Calculated properties

crystal; system; functional; remark; log10(net TOF / s⁻¹) at 150 °C, without competing reactions; log10(net TOF / s⁻¹) at 250 °C, without competing reactions; log10(net TOF / s⁻¹) at 350 °C, without competing reactions
non-crystalline HfO2 with 6.7 surface OH groups per square nanometer; "reaction [C4H9S]* + ZrCp(NMe2)3 → NMe2* + [C4H9S]Zr(C5H5)(NMe2)2 (ZrCp(NMe2)3 = (cyclopentadienyl)tris(dimethylamido)zirconium) at a full inhibitor layer of butanethiol (bound by BuSH + OH* → C4H9S* + H2O; 3.3 per nm²), at a gas pressure of 10 Pa, in a 1.19 nm² simulation cell"; transition-state theory on HSE06-D3(BJ)//r²SCAN+rVV10; "not checked against measurements; from a constrained structure, not a true saddle; one patch of a glass that a learned potential made; with estimated vibrations"; -13.0; -11.6; -10.6